When an O atom (bonded to 2 In, 1 Ga and 1 Zn; 3.98 Å from the defect) at an O vacancy (charge +2; the missing O was bonded to 3 In and 1 Ga; nearest metals Ga at 2.1 Å, In at 2.4 Å, In at 2.4 Å, In at 2.6 Å and In at 3.1 Å) in InGaZnO4 in a low-density amorphous state at 5.53 g/cm³ is calculated with r2SCAN meta-GGA (remark: such values missed their lab check; a learned potential made the glass), the ¹⁷O NMR quadrupolar coupling parameter C_Q is 2.69 MHz and the EFG asymmetry parameter η is 0.60.